{"formula": "beta-Ga2O3", "sg": "C2/m", "case": "Fe on Ga's site next to interstitial H, charge +1, spin 5/2, on the Ga site with 6 O at a mean 2.00 Å, about Cs symmetry, nucleus: Ga with 4 O at 1.83 to 1.85 Å, 3.31 Å from the atom with the most spin, mean of 2 alike", "xc": "DD-PBE0 on HSE06 geometries", "remark": "the isotropic part lacks core polarization", "Fermi contact term for ⁶⁹Ga [MHz]": 5.71, "b(⁶⁹Ga) (axial hf term, A∥ = a + 2b) [MHz]": 0.84}
{"formula": "gaseous Pt(MeCp)Me3", "case": "name: trimethyl(methylcyclopentadienyl)platinum", "xc": "binary-encounter-Bethe (BEB) theory on Hartree-Fock orbitals with an ωB97M-V threshold", "remark": "not checked against measurements; Hartree-Fock's electronic state may differ from DFT's", "σ_max (total electron-impact ionization) [Å²]": 28.3, "electron ionization (EI) cross-section peak energy [eV]": 74}
{"formula": "gas-phase reaction AlH2(NiPr2) → AlH + HNiPr2", "xc": "PBE0-D3(BJ)", "magnitude of the imaginary vibrational frequency at the first-order saddle point [cm-1]": 1408, "transition-state Al-H bond length (bond being broken) [Å]": 1.692, "transition-state Al-N bond length (bond being broken) [Å]": 1.915, "transition-state N-H bond length (bond being formed) [Å]": 1.497}
{"formula": "reaction TaCp(NH)(CO)* → TaCp(CO)* + NH* on N-terminated ε-TaN(10-11)", "xc": "optB88-vdW//rev-vdW-DF2", "remark": "this method puts whole depositions too far uphill", "Δ_rE for separately adsorbed species [eV]": -0.60}
{"formula": "β-Si3N4", "case": "O-C pair (O_i–C_N), charge +2, spin 1/2, on the N site with 3 Si at a mean 1.73 Å, about C1 symmetry, nucleus: Si with 4 N at 1.70 to 1.92 Å, 2.75 Å from the atom with the most spin", "xc": "DD-PBE0 on HSE06 geometries", "net spin within the atom's Voronoi cell [electrons]": 0.024}
{"formula": "P substituting for Ni at the Σ9 (221)[1-10] symmetric tilt grain boundary in CsCl-type NiAl", "case": "most stable site, one solute atom per 0.74 nm²", "xc": "r2SCAN meta-GGA", "r_min(P–Ni) measured from the solute [Å]": 2.20, "r_min(P–Al) measured from the solute [Å]": 2.49, "P solute charge from Bader analysis [e]": -1.56, "Voronoi cell volume of the P solute [Å³]": 12.6}
{"formula": "gas-phase reaction Ir(MeCp)(chd) → Ir(cyclo[CH2CHCHCHCHCH])(MeCp) + H", "case": "chd: 1,3-cyclohexadiene", "xc": "CCSD(T)//PBE0-D3(BJ)", "remark": "not checked against measurements", "heat of reaction, ΔH, at 298 K [kJ mol⁻¹]": 378.0}
{"formula": "Ru(tmm)(CO) adsorbed on Ru(10-15)", "case": "tmm: trimethylenemethane", "xc": "rev-vdW-DF2", "remark": "this method missed its lab check", "energy of formation from Ru(s), CH4(g), H2O(g) and H2(g) [eV]": 2.95}
{"formula": "a-InGaZnO4 (cooling rate 3 K/ps)", "case": "O atom (neighbours Ga at 1.88 Å (which has 4 O), Zn at 2.00 Å (3 O), Zn at 2.10 Å (4 O), In at 2.18 Å (5 O); 2.97 Å from the defect) at an O vacancy (charge +2; the missing O was bonded to 1 In, 1 Ga and 2 Zn; nearest metals Zn at 2.2 Å, In at 2.5 Å, Ga at 2.7 Å, Zn at 3.0 Å and In at 3.5 Å), broadened by 1 eV, energy scale aligned to the experimental peak of ZnO", "xc": "r2SCAN with half a core hole", "remark": "such values missed their lab check; a learned potential made the glass; includes a lasting rearrangement of the glass", "X-ray absorption onset E_onset at the O K edge (0.25 Mb criterion) [eV]": 532.23, "O K-edge XAS centroid (528–548 eV) [eV]": 538.69, "E_peak (O K-edge XAS, peak 1 of 2) [eV]": 535.5, "O K-edge XAS peak position (peak 2 of 2) [eV]": 538.0}
{"formula": "bare GaAs(110)", "case": "surface Ga atom (bonded to 2 As, and to 2 O of the adsorbate; 0.6 Å below the adsorbate-free surface's top heavy atom) beside reacted O3 (split into O2 (on As and Ga) and O (on Ga)), coverage 0.74 per nm²", "xc": "r2SCAN+rVV10", "remark": "other products may be lower", "d_min(Ga–As) [Å]": 2.45, "Ga-As bond length (max) [Å]": 2.51, "minimum Ga–O bond distance to the adsorbed species [Å]": 1.95, "Ga-O bond length to adsorbate (max) [Å]": 2.00}
{"formula": "amorphous mixed oxide of indium, gallium and zinc in the atomic proportions 1:3:6", "case": "Ga atom (neighbours O at 1.85, 1.91 and 1.92 Å; nearest metal Ga at 3.11 Å; 1.71 Å from the defect) with the most spin in its sphere at an O vacancy (charge +1; the missing O was bonded to 1 In, 2 Ga and 1 Zn; nearest metals Ga at 1.7 Å, Zn at 2.2 Å, In at 2.6 Å, Ga at 2.8 Å and Ga at 3.1 Å)", "xc": "HSE06 on r2SCAN geometries", "remark": "not checked against measurements; a learned potential made the glass; this method's Ga and In couplings were 30 to 70% too small in two measured radicals; the isotropic part lacks core polarization; this form is never the stable one in HSE06", "isotropic hyperfine parameter for ⁶⁹Ga [MHz]": 2352, "⁶⁹Ga hyperfine tensor principal component with the smallest absolute value [MHz]": 2288, "⁶⁹Ga hyperfine tensor eigenvalue of second-largest magnitude [MHz]": 2290, "gallium-69 principal hyperfine parameter A of largest magnitude [MHz]": 2477}
{"formula": "isolated slab with 8 metal-atom layers built from bulk ferroelectric Pca21 HfO2 in the (110) orientation", "case": "polar c axis, coverage of 4 H2O per 36 Å² on each face", "xc": "LDA on r2SCAN+rVV10 geometries", "remark": "not checked against measurements; some molecules are loosely bound and turn easily; sensitive to the arrangement of H", "magnitude of the vacuum potential step across the slab [eV]": 0.00}
{"formula": "ScAl7N8", "sg": "Cm", "case": "Hf on Sc's site, an ordered alloy, with the pure elements as reservoirs", "xc": "rev-vdW-DF2 with HSE06 band edges", "remark": "not checked against measurements", "formation energy for E_F in the middle of the band gap [eV]": 0.36, "energetically most favorable charge state, Fermi level halfway between VBM and CBM [e]": 1}
{"formula": "monolayer MoS2, with one top S in 16 missing", "case": "etch step HF(g) → F (on 1 Mo) + H (on 2 Mo) (HF splitting its H-F bond, starting over Mo and S), 1.40 nm² surface cell", "xc": "r2SCAN+rVV10", "remark": "not checked against measurements", "pre-reaction adsorption energy (negative = favorable) [eV]": -0.23, "E_rxn (product minus isolated reactants) [eV]": -0.14}
{"formula": "adsorbate-free Rh (111) facet", "case": "C atom (bonded to 3 H and N; one of 6 alike) of intact adsorbed HfCp(NMe2)3, surface coverage 1.01 nm⁻²", "xc": "r2SCAN+rVV10", "d_min(C–H) [Å]": 1.09, "C-H bond length (max) [Å]": 1.11, "interatomic distance between bonded C and N atoms [Å]": 1.46, "z coordinate relative to the highest non-hydrogen atom of the slab without adsorbate [Å]": 2.7}
{"formula": "gaseous PtCl2(CO)⁺", "case": "doublet, cation of: carbonyldichloroplatinum", "xc": "ωB97X-D3(BJ)", "zero-point vibrational energy [eV]": 0.303, "lowest vibrational frequency in the harmonic approximation [cm-1]": 77, "highest harmonic vibrational frequency [cm-1]": 2342}
{"formula": "OH-covered amorphous SiO2 (4.1 nm⁻²)", "case": "etch step (*O)2SiF2 + HCl(g) + H2O(g) → (*O)SiClF2 + *OH + H2O(g) (HCl breaking the Si-O back bond, with H2O as the proton's relay; once the site has reacted with 1 HF), starting geometry around one Si atom: Si-F bonds of 1.57 and 1.58 Å, Si-O bonds of 1.59 and 1.61 Å, in a cell of 1.45 nm²", "xc": "RPBE//r2SCAN+rVV10", "remark": "not checked against measurements; one patch of a glass that a learned potential made; one site of one small amorphous model; the surface is metastable, as it has a lower form", "E_ads of both molecules together before reaction (negative if bound) [eV]": -0.41, "reaction energy from the separated reactants to the separated products [eV]": 0.07, "energy of reaction at the most favorable site found, from isolated reactants to desorbed products [eV]": 0.01, "ΔE_rxn (separated reactants → adsorbed products, before desorption) [eV]": 0.01, "desorption energy of the product molecule [eV]": 0.06}
{"formula": "the gas-phase dissociative ionization e⁻ + GeH3Me → GeH2Me + H⁺ + 2 e⁻", "xc": "ωB97M-V//ωB97X-D3(BJ)", "remark": "not checked against measurements", "reaction threshold energy from thermochemistry at 0 K [eV]": 17.02}
{"formula": "gas-phase reaction Hf(OMe)4 + NH3 → Hf(NH2)(OMe)3 + MeOH", "xc": "PBE0-D3(BJ)", "remark": "not checked against measurements; the saddle lies below the separated products; the barrier from the reactants' complex may be much higher", "enthalpy of activation at 298 K (one step, relative to separated reactants) [kJ mol⁻¹]": 30.4, "entropic term ΔS‡ of the one-step barrier at 298 K and 1 bar, measured from separated reactants [J/(mol K)]": -144}
{"formula": "Ga vacancy with 3 added H near the amorphous HfO2/amorphous InGa3Zn2O8 interface", "case": "depth in a-InGa3Zn2O8 = 3.0 Å, relative to interface 1", "xc": "TASK", "remark": "one site in one model; a metastable level in HSE06; includes a wider rearrangement of the stack; an unsure charge correction; the same calculation in HSE06 missed its lab check", "E_t − E_v (+3/+2), a-InGa3Zn2O8 [eV]": 0.70, "E_t − E_v (+2/0), a-InGa3Zn2O8 [eV]": 0.57}
{"formula": "homolytic Mg–allyl bond cleavage in gas-phase Mg(allyl)", "xc": "PBE0-D3(BJ)//ωB97X-D3(BJ)", "remark": "not checked against measurements", "BDE(0 K) [eV]": 0.64}
{"formula": "gas-phase reaction SiMe3(NHEt) → SiMe3(NH2) + C2H4", "xc": "transition-state theory on PBE0-D3(BJ)", "remark": "not checked against measurements", "log10(k∞/s⁻¹) at 200 °C": -18.0, "log10(k∞/s⁻¹) at 300 °C": -12.5, "log10(k∞/s⁻¹) at 400 °C": -8.7}
{"formula": "WC", "sg": "#187", "xc": "PBEsol on r2SCAN geometries", "formation enthalpy (against diamond) [eV per atom]": -0.25}
{"formula": "Al(C2H5)2Br adsorbed on Al/Sc-terminated Al3Sc(111)", "xc": "RPBE//rev-vdW-DF2", "remark": "the same calculation in rev-vdW-DF2 missed its lab check; some starts fell apart, so it may be short-lived", "energy of adsorption (negative = exothermic) [eV]": -0.52, "energy of formation from Al(s), HBr(g), CH4(g) and H2(g) [eV]": 1.61}
{"formula": "CH3CH2CH2CH2* → CH3CH2CH2CH* + H* on the Si-terminated (10-11) surface of hexagonal MoSi2", "xc": "harmonic transition-state theory on r2SCAN+rVV10//rev-vdW-DF2", "remark": "the same calculation in rev-vdW-DF2 missed its lab check on barriers", "log10 of the rate constant of the forward reaction in s⁻¹ at 200 °C": 5.1, "log10 of the rate constant of the forward reaction in s⁻¹ at 300 °C": 6.4, "log10 of the rate constant of the forward reaction in s⁻¹ at 400 °C": 7.3, "log10 of the reverse reaction rate per site in s⁻¹ at unit coverages and 300 °C": 4.6}
{"formula": "atomic H adsorbed on Co(0001), with a full layer of H in fcc hollows", "case": "coverage of 1.19 nm⁻²", "xc": "r2SCAN+rVV10", "net atoms-in-molecules (Bader) charge on the adsorbate [e]": -0.29, "ΔΦ [eV]": 0.00, "modulus of the adsorbate's Hirshfeld-projected spin magnetic moment [μ_B]": 0.00}
{"formula": "asymmetric Σ3 [1-10] tilt boundary of a (44-5)/(-2-27) bicrystal of bcc W", "xc": "PBEsol + Landauer transport", "remark": "the same calculation in r2SCAN missed its lab check", "resistance–area product (RA) [fΩ m²]": 1.07, "average electron reflection coefficient, incident from the (44-5) grain [%]": 49.5, "average electron reflection coefficient, incident from the (-2-27) grain [%]": 50.5, "Landauer G/A [×10¹⁵ S/m²]": 0.4686}
{"formula": "aqueous cleavage of the Si-O bond of Si(OH)3-OB(OH)3⁻ (a cluster model of borosilicate glass) by HF with H3O⁺", "case": "associative mechanism, 3 additional explicit waters, preformed etchant complex at 1 mol/L", "xc": "PBE0-D3(BJ)/SMD//B3LYP-D4", "remark": "this method missed its lab check", "ΔG(INT4) vs. separated reactants (adduct, 25 °C) [kJ mol⁻¹]": -23.2, "Gibbs free energy of the fifth transition state (Si–O bond cleavage) relative to the separated reactants at 25 °C [kJ mol⁻¹]": -8.4, "Gibbs free energy of the product complex relative to the separated reactants at 25 °C [kJ mol⁻¹]": -47.5}
{"formula": "reaction Al(Me-amd)* → Al* + Me-amd* on Al-terminated θ-CuAl2(001)", "case": "Me-amd: N,N'-dimethylacetamidinate", "xc": "optB88-vdW//rev-vdW-DF2", "remark": "the same calculation in rev-vdW-DF2 missed its lab check", "E_a from the adsorbed reactant [eV]": 0.41}
{"formula": "amorphous In-Ga oxide (In:Ga = 1:1)", "case": "O atom (bonded to 4 In at 2.15 to 2.48 Å), defect-free, quenched sample 3", "xc": "r2SCAN with semicore states", "remark": "such values missed their lab check; a learned potential made the glass", "¹⁷O quadrupole coupling constant (C_Q) [MHz]": 2.91}
{"formula": "polar orthorhombic (Pca21) HfO2 with Gd on 12.5% of the cation sites and compensating vacancies on 3.12% of the O sites", "case": "(111) film at -2% biaxial strain, one quasi-random Hf28Gd4O62 cell", "xc": "GGA-PBEsol", "remark": "not checked against measurements", "cell length a [Å]": 5.203, "lattice constant b [Å]": 5.037, "lattice parameter c [Å]": 5.100}
{"formula": "gaseous Ge(OH)(dmamp)", "case": "name: (1-dimethylamino-2-methyl-2-propoxo)(hydroxo)germanium", "xc": "ωB97M-V without VV10//ωB97X-D3(BJ)", "molecular dipole moment [D]": 3.96}